First-principles data

We ran r²SCAN+rVV10 on OH on hydroxylated α-quartz SiO2(0001) with 9.7 geminal (Q2) silanols per nm² (0.70 intact molecules per nm²) and found that its Bader charge on the adsorbate (net, positive for electron loss) is 0.01 e, its adsorption-induced vacuum level shift is 0.07 eV and its size of the Hirshfeld-partitioned spin moment on the adsorbed species is 0.99 Bohr magnetons.
When adsorbed SiCl on the Ni-terminated (100) surface of δ-Ni2Si (axis convention b < a < c) is calculated with rev-vdW-DF2, the Bader charge on the adsorbate (net) is 0.10 e, the ΔΦ upon adsorption (1 adsorbate per 1.05 nm²) is 0.33 eV and the highest harmonic wavenumber of the adsorbate is 537 cm⁻¹.